Calculated properties

[DFT (PBEsol)] Ag2HgSiS3Se in Cm: lowest zone-center optical phonon frequency (negative if imaginary) = 21.71 cm^-1